{"formula": "ilmenite CdSnO3", "sg": "R-3", "xc": "DFT (PBEsol)", "calculated E_gap [eV]": 1.0, "measured": "band gap = 3.07 eV (ilmenite)"}